Calculated properties

| Compound | Space group | System | Method | Remark | Result |
|---|---|---|---|---|---|
| AlIn2N3 | P3m1, no. 156 | germanium-on-aluminum substitution, substitution level 1/4 | SevenNet-l3i5+D3(BJ) (machine-learned potential) | - | substitution energy 2.27 eV |
| HfZrTiN3 | C2 | O substituting for N (site 2 of 3), 1 in 15 | PBEsol | - | density of states within about 0.4 eV of the Fermi energy 0.385 states/eV per atom |
| Hf4S4SeTe3 | - | free-standing 2D crystal | PBE | doubtful: so small a gap may close between the k-points | computed bandgap energy 0.08 eV |
| Fe | - | (111) slab, t ≈ 8 Å, outermost Fe atoms replaced with Ag | PW91 | - | magnetization M 2.00 Bohr magnetons per atom |